At the DFT-r2SCAN level, a Zn atom (bonded to 3 O; to 4 O without the defect; 3.27 Å from the defect) at an O vacancy (charge +2; the missing O was bonded to 2 In and 2 Zn; nearest metals In at 2.0 Å, Zn at 2.5 Å, In at 2.6 Å, Zn at 3.1 Å and Zn at 3.3 Å) in amorphous InGaZnO4 with a low mass density of 5.53 g cm⁻³ (remark: not checked against measurements; a learned potential made the glass; includes a lasting rearrangement of the glass; without the cell's charged background, about 0.2 eV higher per unit of positive charge; with the core hole its sign may differ) shows a Zn 1s binding energy shift without final-state effects, relative to the Zn average in the defect-free film of 0.91 eV and a ΔEB(Zn 1s, initial state) with respect to the same site in the defect-free cell of 0.55 eV.